Calculated properties

Task: estimate the r2SCAN+rVV10 result for rhombohedral InSb2Te4 (space group R-3m).
Answer: exfoliation energy per unit area 21.8 meV/Å^2, E_exf 50 meV/atom, monolayer DOS at E_F 0.38 per eV per atom, work function W of the 2D sheet 4.64 eV and out-of-plane distance between a layer's outermost nuclei 11.06 Å

Task: estimate the r2SCAN+rVV10 result for TlBaSCl (space group R3m).
Answer: exfoliation energy per unit area 19.3 meV/Å^2, E_exf 84 meV/atom, exfoliation energy without layer relaxation 24.1 meV/Å^2 and exfoliation energy for a more favorable stacking order 20.3 meV/Å^2

Q: What does r2SCAN+rVV10 give for monoclinic C7H11MnN2O4P (space group P2_1)?
A: The exfoliation energy per unit area is 17.2 meV/Å^2, the E_exf is 17 meV/atom, the exfoliation energy without layer relaxation is 20.9 meV/Å^2, the single-layer ionization energy (IE) is 2.84 eV and the electron affinity of an isolated layer is 1.55 eV.

Q: What does r2SCAN+rVV10 give for rhombohedral Ba2Ni2Rh (space group R-3m)?
A: The exfoliation energy per unit area is 41.4 meV/Å^2, the E_exf is 129 meV/atom, the monolayer DOS at E_F is 0.79 per eV per atom, the work function W of the 2D sheet is 2.82 eV and the net magnetisation M of the isolated layer is 0.93 μB per formula unit.

Task: estimate the r2SCAN+rVV10 result for LiTl3S2 (space group C2/m).
Answer: exfoliation energy per unit area 22.0 meV/Å^2, E_exf 71 meV/atom and single-layer ionization energy (IE) 4.88 eV

Q: What does r2SCAN+rVV10 give for rhombohedral Pt3TeS8 (space group R-3m)?
A: The exfoliation energy per unit area is 18.7 meV/Å^2, the E_exf is 69 meV/atom and the exfoliation energy for a more favorable stacking order is 20.4 meV/Å^2.

Q: What does r2SCAN+rVV10 give for rhombohedral ZrP2Se6 (space group R3)?
A: The exfoliation energy per unit area is 15.1 meV/Å^2, the E_exf is 61 meV/atom, the single-layer ionization energy (IE) is 6.32 eV and the electron affinity of an isolated layer is 4.30 eV.

Task: estimate the r2SCAN+rVV10 result for monoclinic MoO2(TeO3) (space group P2_1/c).
Answer: exfoliation energy per unit area 24.5 meV/Å^2, E_exf 48 meV/atom and single-layer ionization energy (IE) 7.76 eV